{"compound": "Sc2Al3InN6", "space_group": "C2/m", "method": "DFT-PBEsol", "remark": "doubtful: the cell and its end members may not have kept one structure", "energy of mixing from Sc5InN6 and Al5InN6 in the C2/m structure [meV/atom]": 138.3}
{"compound": "Sc3Al2InN6", "space_group": "Cm", "method": "hybrid DFT (HSE06)", "remark": "doubtful: it includes the strain energy of another functional's geometry", "energy of mixing from Sc5InN6 and Al5InN6 in the C2/m structure [meV/atom]": 65.54}